{"compound": "bare Si(100) p(2×2) surface with tilted dimers", "system": "surface Si atom (bonded to 3 Si, and to Ta of the adsorbate; 0.2 Å below the adsorbate-free surface's top heavy atom) beside reacted Ta(NMe2)5 (split into C6H18N3Ta (on Si) and 2 × C2H6N (on Si)), adsorbed at an areal density of 0.85/nm²", "method": "r²SCAN+rVV10", "remark": "other products may be lower", "lower end of the Si–Si bond-length range [Å]": 2.37, "maximum Si–Si bond length [Å]": 2.45, "d(Si–Ta_ads) [Å]": 2.65}